RbSc2HTe2 (space group P4/mmm)
functional: r2SCAN+rVV10
formation energy: -1.16 eV per atom